CuBiP₂Te₆ (R3̄, No. 148), gap: HSE06, wavelength: 589, thickness: 500 by r²SCAN+rVV10 with independent particles and HSE06's gap → spread of the onset of absorption between polarisations 0.25 eV, absorption coefficient at 589 nm 25.74 per μm, limiting solar efficiency of a film 500 nm thick 24.7 %, electronic permittivity by independent particles 14.28
TaLiCs₂Te₄ (Fddd, No. 70) by r²SCAN+rVV10 with independent particles and HSE06's gap → spread of the onset of absorption between polarisations 0.52 eV, electronic permittivity by independent particles 5.43, limiting solar efficiency of a film 500 nm thick 17.4 %, absorption coefficient at 589 nm 0.28 per μm
HfYF₇ (P2₁, No. 4), gap: own, wavelength: 589, thickness: 500 by r²SCAN with independent particles and r²SCAN0's gap → spread of the onset of absorption between polarisations 0.23 eV, absorption coefficient at 589 nm 0.00 per μm, limiting solar efficiency of a film 500 nm thick 0.0 %, electronic permittivity by independent particles 2.07, Abbe number 114.9
diantimony trisulfide (Pnma, No. 62) by r²SCAN with independent particles and HSE06's gap → spread of the onset of absorption between polarisations 0.07 eV, electronic permittivity by independent particles 12.74, limiting solar efficiency of a film 500 nm thick 22.6 %, absorption coefficient at 589 nm 7.31 per μm [observed: electronic permittivity = 9.5 (along c, 320 K, infrared reflectance)]
Ca2TiWO6 (P21/c) by r²SCAN+U with independent particles and r²SCAN+U's gap → spread of the onset of absorption between polarisations 0.08 eV, electronic permittivity by independent particles 6.74, absorption coefficient at 589 nm 43.10 per μm
Ba2Mg(BO3)2 (R-3m), gap: HSE06, wavelength: 420, thickness: 500 by r²SCAN with independent particles and HSE06's gap → spread of the onset of absorption between polarisations 0.21 eV, absorption coefficient at 420 nm 0.00 per μm, limiting solar efficiency of a film 500 nm thick 0.0 %, electronic permittivity by independent particles 3.18, Abbe number 59.8
β2-ThNa₂F₆, gap: HSE06, wavelength: 150, thickness: 500 by r²SCAN with independent particles and HSE06's gap → spread of the onset of absorption between polarisations 0.02 eV, absorption coefficient at 150 nm 0.00 per μm, limiting solar efficiency of a film 500 nm thick 0.0 %, electronic permittivity by independent particles 2.23, Abbe number 94.4
Mn5O8 (C2/m) by r²SCAN+U with independent particles and r²SCAN+U's gap → spread of the onset of absorption between polarisations 0.41 eV, electronic permittivity by independent particles 7.05, absorption coefficient at 589 nm 14.19 per μm, limiting solar efficiency of a film 50 nm thick 15.3 %
Cd₂MgTe₃ (Cc, No. 9), gap: G0W0, wavelength: 248, thickness: 500 by r²SCAN with independent particles and G0W0's gap → spread of the onset of absorption between polarisations 0.02 eV, absorption coefficient at 248 nm 56.82 per μm, limiting solar efficiency of a film 500 nm thick 12.6 %, electronic permittivity by independent particles 5.98
Ta₂AlO₆ (P4₂/mnm, No. 136), gap: HSE06, wavelength: 589, thickness: 500 by r²SCAN with independent particles and HSE06's gap → spread of the onset of absorption between polarisations 0.07 eV, absorption coefficient at 589 nm 8.60 per μm, limiting solar efficiency of a film 500 nm thick 27.7 %, electronic permittivity by independent particles 5.79
ZrMnO₃ (R3c, No. 161), gap: own, wavelength: 370, thickness: 500 by r²SCAN with independent particles and r²SCAN's gap → spread of the onset of absorption between polarisations 0.00 eV, absorption coefficient at 370 nm 10.73 per μm, limiting solar efficiency of a film 500 nm thick 5.6 %, electronic permittivity by independent particles 4.91, Abbe number 9.9
Hf2ZrN4 (Cmcm) by r²SCAN with independent particles and HSE06's gap → spread of the onset of absorption between polarisations 0.55 eV, electronic permittivity by independent particles 9.61, limiting solar efficiency of a film 500 nm thick 12.8 %, absorption coefficient at 589 nm 19.31 per μm
ZnMoN2 (P63mc), gap: own, wavelength: 589, thickness: 500 by r²SCAN with independent particles and r²SCANh's gap → spread of the onset of absorption between polarisations 0.41 eV, absorption coefficient at 589 nm 2.32 per μm, limiting solar efficiency of a film 500 nm thick 3.1 %, electronic permittivity by independent particles 11.72
AuZn₂F₅ (Cmcm, No. 63), gap: own, wavelength: 589, thickness: 500 by r²SCAN with independent particles and r²SCAN0's gap → spread of the onset of absorption between polarisations 0.91 eV, absorption coefficient at 589 nm 0.00 per μm, limiting solar efficiency of a film 500 nm thick 2.1 %, electronic permittivity by independent particles 2.64, Abbe number 40.2
Zn₂HgS₃ (Fdd2, No. 43), gap: own, wavelength: 589, thickness: 500 by r²SCAN with independent particles and r²SCANh's gap → spread of the onset of absorption between polarisations 0.04 eV, absorption coefficient at 589 nm 0.90 per μm, limiting solar efficiency of a film 500 nm thick 19.9 %, electronic permittivity by independent particles 6.03
titanium oxide sulfate (Pnma, No. 62), gap: HSE06, wavelength: 589, thickness: 500 by r²SCAN with independent particles and HSE06's gap → spread of the onset of absorption between polarisations 0.42 eV, absorption coefficient at 589 nm 0.00 per μm, limiting solar efficiency of a film 500 nm thick 0.3 %, electronic permittivity by independent particles 3.40, Abbe number 18.0